Calculated properties

## NiPtSe2 (space group P-3m1)
TPSS results
average DOS within approximately ±0.2 eV of the Fermi level: 0.661 states/eV per atom
avg. Fermi velocity vF: 4.062 10⁵ m/s